DFT results

Y$_{3}$Co$_{2}$Zn (P4/mmm) | LDA+U | net magnetic moment μ: 0.03 μB per atom
UPtIn (P-62m), (10-10) in-plane biaxial strain of +4.5% | hybrid DFT (HSE06) | calculated bandgap: 0.00 eV